Calculations on Mg3Y6Al2In (#71) with PBEsol yield a cell volume per atom of 24.6 A^3/atom. Calculations on LiLa2CuO2S2 (#115) with HSE06 yield a calculated energy band gap of 3.34 eV. With PBEsol, we obtain for Y3ZnAl3Si2 (#189) (remark: without LO-TO splitting) a top zone-centre optical mode of 294 cm⁻¹. With rev-vdW-DF2, we obtain for SrAgBi (P63mc) a calculated energy band gap of 0.00 eV. Calculations on TaIrCo4 (#216) with LDA yield a DOS near EF (about ±0.2 eV) of 1.766 states/eV per atom, a DOS spin polarization near EF of -54.14 % and a max. atomic spin moment ms of 1.189 Bohr magnetons. Calculations on SnSbAsO6 (#149) with PBEsol yield a calculated energy band gap of 1.16 eV. Calculations on Zn3PCl3 (Pm) with WC yield a cell volume per atom of 23.9 A^3/atom. Calculations on Hf2MoFe (Fm-3m) with PBEsol yield a lowest zone-centre optic mode frequency (negative when imaginary) of 153.8 cm⁻¹.